Crystal; Space group; System; Functional; Remark; Result
α-cristobalite SiO2(101) at a single-silanol coverage of 4.9 groups/nm²; -; "etch step (*O)3GeF + HF(g) + H2O(g) → (*O)2GeF2 + *OH + H2O(g) (HF breaking the Ge-O back bond, with H2O as the proton's relay; Ge in place of the reacting Si atom), 1.63 nm² slab model"; r2SCAN+rVV10; the saddle covers only a later part of the step; change in surface-normal dipole per cell at the TS vs. the pre-reaction surface (outward positive) 0.09 e Å
bare Ir(111) surface; -; S atom (bonded to 4 F, and to Ir of the surface) of intact adsorbed SF4, θ = 0.98 nm⁻²; PBEsol ΔSCF on r2SCAN+rVV10 geometries; "its lab check passed, but had no case like this; at best metastable, as a reacted form is lower"; sulfur 2p3/2 electron binding energy below the Fermi level after calibration against a single experimental peak 168.09 eV
N2/Mo(110) adsorption system; -; -; rev-vdW-DF2; this method missed its lab check on binding energies; "Gibbs adsorption energy within the harmonic approximation at 200 °C and 10 Pa -0.45 eV; Gibbs adsorption energy within the harmonic approximation at 300 °C and 10 Pa -0.20 eV; Gibbs adsorption energy within the harmonic approximation at 400 °C and 10 Pa 0.04 eV"
reaction cyclo[CCHCHCHCHCH]* → cyclo[CCCHCHCHCH]* + H* on Mo/N-terminated β-Mo2N(001); -; -; rev-vdW-DF2; not checked against measurements; reaction energy relative to isolated adsorbed species, without coadsorbate interactions -0.09 eV
a-In-Zn-O (cation ratio In:Zn = 1:1); -; In atom (bonded to 6 O at 2.12 to 2.30 Å), melt-quench model no. 4, without defects; LAK on r2SCAN geometries; "such values missed their lab check, which had only other elements; a learned potential made the glass"; quadrupole coupling constant C_Q of ¹¹⁵In -139 MHz
a-ZrSiO4; -; reaction Zr-O + H2O → Zr-OH + H-O of one molecule with one Zr-O bond, averaged over 3 representative bonds; r2SCAN+rVV10; "this method missed its lab check on reaction energies; a learned potential made the glass; the search is unsure in glasses with a metal; at some sites the attacked bond doesn't fully break; at some sites it includes a lasting rearrangement of the glass"; net reaction energy E_rxn (reference: molecule in vacuum and empty glass matrix, negative values favorable) 0.52 eV
TiN; Fm-3m; cleavage on the (210) plane, cut between atomic planes 0.95 Å apart, with Ti and N outermost on both sides; r2SCAN; r2SCAN probably overstates the clean faces' magnetism; "largest site magnetic moment with the two halves pulled rigidly apart by 1.9 Å 0.25 μB; largest site magnetic moment with the two halves pulled rigidly apart by 2.6 Å 0.27 μB; largest site magnetic moment with the two halves pulled rigidly apart by 3.6 Å 0.27 μB; max. atomic magnetic moment (rigid cleavage, fully separated) 0.26 μB"
(0001) face of ruthenium with 25% of its hcp hollows filled by oxygen in a 2×2 superstructure; -; "Ru atom (in C9H9O3Ru; bonded to 7 C) of the adsorbed product of the step Ru(dmbd)(CO)3 → C9H9O3Ru* + H* (Ru(dmbd)(CO)3 dissociates at a C-H bond of one of the diene's methyls; dmbd = 2,3-dimethylbutadiene), θ = 0.99 nm⁻²"; r2SCAN on r2SCAN+rVV10 geometries; the product may have lower forms; "ground-state q_Bader(Ru) 0.66 e; final-state Bader charge of Ru, including the core-hole charge 0.28 e; Bader electrons gained by the adsorbate upon core-hole creation (overestimates the charge transfer) 0.97"
TS for inward diffusion of C at W(110); -; 1.8 C/nm², most stable subsurface site at depth ≤ 2.15 Å ↔ most stable site at depth 2.15–4.3 Å; rev-vdW-DF2; -; "vertical position of C above the clean surface's outermost atoms -2.68 angstrom; nearest C–W separation 1.99 angstrom; q_Bader(C) -1.36 e"
otherwise H-covered Si(001)-2×1 with rebonded SB steps; -; reaction Ge2H6(g) → GeH3* + GeH3* (dissociative adsorption) at two neighbouring rebonded atoms at a step's foot (bare Si and bare Si), 4.73 nm² cell; rev-vdW-DF2//r2SCAN+rVV10; not checked against measurements; "E_ads before reaction (negative = bound) -0.64 eV; E(product, best site found) − E(separated reactants) -2.72 eV"
amorphous InGaZnO4 quenched at 3 K/ps; -; "Zn atom (bonded to 4 O and 1 H; to 4 O without the defect; 1.87 Å from the defect) at interstitial H (charge -1; as H on metal; nearest metals Ga at 1.7 Å, Zn at 1.9 Å, Ga at 2.4 Å, Ga at 2.6 Å and Ga at 3.2 Å)"; r2SCAN; "not checked against measurements; a learned potential made the glass; usually not the lowest form at this charge; without the cell's charged background, about 0.2 eV higher per unit of positive charge; with the core hole its sign may differ"; "Zn 1s binding energy shift in the initial-state approximation, relative to the Zn mean in the pristine film 0.36 eV; initial-state Zn 1s core-level binding energy shift relative to the same atom in the defect-free structure -0.10 eV"
gas-phase reaction Cr(thd)3 → Cr(thd)2 + thd; -; thd: 2,2,6,6-tetramethyl-3,5-heptanedionato; a collision-limit estimate on ωB97M-V//PBE0-D3(BJ); not checked against measurements; "log10 of an upper bound on the high-pressure rate constant in s⁻¹ at 200 °C -16.2; log10 of an upper bound on the high-pressure rate constant in s⁻¹ at 300 °C -9.4; log10 of an upper bound on the high-pressure rate constant in s⁻¹ at 400 °C -4.7"
C6* chain scission to CCCC* and C2* on Rh(111); -; chain-C6: a chain of bare carbon atoms; rev-vdW-DF2; not checked against measurements; reaction energy relative to isolated adsorbed species, without coadsorbate interactions 0.32 eV
CH3CH adsorbed on Ni-terminated δ-Ni2Si(100) (axes b < a < c); -; -; RPBE//rev-vdW-DF2; the same calculation in rev-vdW-DF2 missed its lab check; formation energy relative to CH4(g) and H2(g) 2.23 eV
amorphous Al2O3 with 7.2 OH per nm²; -; "reaction C2H5S* + H* → EtSH at a full inhibitor layer of ethanethiol (bound by EtSH + OH* → C2H5S* + H2O; 4.5 per nm²), 1.11 nm² cell"; r2SCAN+rVV10; "this method missed its lab check on layers' densities and losses; one patch of a glass that a learned potential made; the slab has a lower form"; "reaction energy with products adsorbed 0.75 eV; energy of reaction to the separated products 1.86 eV; desorption energy E_des of the gas-phase product 1.11 eV"
Ti + Pd system (two neutral atoms in free space); -; lowest-energy electronic state found; scalar-relativistic r2SCAN; -; "energy separation of the two lowest-lying electronic configurations found at an internuclear distance of 0.45 Å 0.61 eV; energy separation of the two lowest-lying electronic configurations found at an internuclear distance of 0.5 Å 0.11 eV; energy separation of the two lowest-lying electronic configurations found at an internuclear distance of 0.6 Å 0.20 eV; energy separation of the two lowest-lying electronic configurations found at an internuclear distance of 0.7 Å 0.68 eV; energy separation of the two lowest-lying electronic configurations found at an internuclear distance of 0.9 Å 0.88 eV; energy separation of the two lowest-lying electronic configurations found at an internuclear distance of 1 Å 0.42 eV"
H⁺ fragment ion production via e⁻ + AsH2(SiH3) → AsH(SiH3) + H⁺ + 2e⁻ in the gas phase; -; -; r2SCAN-D4//ωB97X-D3(BJ); not checked against measurements; thermochemical threshold at 0 K 16.64 eV
transition state in the aqueous cleavage of the Ga-O bond of Ga(OH)2(H2O)-OGa(OH)2(H2O) (a cluster model of Ga2O3) by acid hydrolysis with H3O⁺; -; "3 further explicit waters, etchant at 1 mol/L, hydrolysis; at this point: Ga-O breaks"; ωB97M-V/SMD//B3LYP-D4; -; "Ga-O WBO (bond to leaving group) 0.10; charge of the central Ga in Knizia's intrinsic atomic orbital scheme 1.38 e; IAO atomic charge on the departing O atom -0.88 e"
single Mo adatom on the Co_0.75Cr_0.25 top layer of Co(0001); -; -; RPBE; "the same calculation in r2SCAN+rVV10 missed its lab check on metal adatoms; the added element's arrangement is assumed"; adatom adsorption energy, E_ads = E(slab+atom) − E(slab) − E(atom) -3.928 eV
a-InGaZnO (In:Ga:Zn = 4:1:1); -; "In atom (bonded to 6 O; 2.16 Å from the defect) at an O vacancy (charge +2; the missing O was bonded to 2 In and 1 Ga; nearest metals In at 2.1 Å, In at 2.2 Å, Ga at 2.2 Å, In at 3.2 Å and In at 3.9 Å)"; r2SCAN; "such values missed their lab check, which had only other elements; a learned potential made the glass"; "quadrupole coupling constant C_Q of ¹¹⁵In 203 MHz; quadrupole asymmetry parameter η 0.68"
β-Si3N4(0001) with 6.0 NH2/nm² and 6.0 NH/nm²; -; band of the symmetric N-H stretch of weakly hydrogen-bonded NH2 bonded to Si (one mode per cell) at the reacting site after the step N-H* + SiMe2(NMe2)2 → N-SiMe2(NMe2)* + HNMe2, A_cell = 1.5 nm²; PBEsol; "not checked against measurements; the product may have lower forms; rough, from few k-points"; IIR per cell (in-plane, x + y) 38 km/mol
4H-SiC(0001), with one OH on each top Si atom; -; reaction O-H* + MoF6 → O-MoF5* + HF, 0.98 nm² cell, gas at 10 Pa; transition-state theory on r2SCAN+rVV10; "not checked against measurements; on the hexagonally stacked one of this polytype's two terraces"; "kB T² d ln k_des/dT for the gaseous product at 250 °C 0.41 eV; lg(A/s⁻¹), desorption of the gaseous product, T = 250 °C 15.7; log10 of the desorption rate constant of the gaseous product in s⁻¹ at 250 °C 11.8"
perovskite CaTiO3 with 4 Ca replaced by La and 4 Ti by Ga in a supercell of 8 formula units; -; one special quasirandom structure, stress-free, space group P1, pseudo-cubic axes ordered a ≤ b ≤ c; PBEsol; not checked against measurements; "lattice parameter a 3.851 angstrom; b-axis lattice constant 3.852 angstrom; c lattice parameter 3.858 angstrom; cell volume per formula unit 57.24 Å^3"
Bi3Se4; R-3m; r2SCAN structure; LAK + Boltzmann transport with a constant mean free path; "the same calculation in r2SCAN missed its lab check; without dispersion, so weakly bound layers or chains may lie too far apart; so anisotropic that a polycrystal's value can lie far from the mean"; "single-band carrier concentration at 295 K from the absolute value of the mean RH 0.768 ×10²² cm⁻³; Hall-effect mobility at 295 K per nm of carrier mean free path 2.51 cm²/Vs"